DFT results

crystal  symmetry  case  method  remark  ΔE$_{sub}$ [eV]
In$_{3}$P$_{2}$Sb  P3m1  substitutional S impurity at the Sb site, sublattice concentration 1/4  LDA  doubtful: it includes the strain energy of another functional's geometry  -0.9